DFT results

C5Si9 (R3m, rhombohedral) by DFT-PBE (remark: doubtful: it includes the strain energy of another functional's geometry) -> formation energy per atom 0.1 eV/atom